Simulation summary

A F–F defect pair (F_O–F_i) in m-hafnium(IV) oxide (charge +1, spin 1/2, on the O site with 3 Hf at a mean 2.08 Å, about C1 symmetry, nucleus: Hf with 6 O at 2.04 to 2.22 Å and 2 F at 2.22 to 2.43 Å, 2.21 Å from the atom with the most spin) was studied in PBEsol on HSE06 geometries (remark: a lower, rearranged state exists; the isotropic part lacks core polarization), where its isotropic ¹⁷⁷Hf hyperfine coupling a equals -7.41 MHz and its axial ¹⁷⁷Hf hyperfine coupling b (A∥ = a + 2b) equals 0.93 MHz.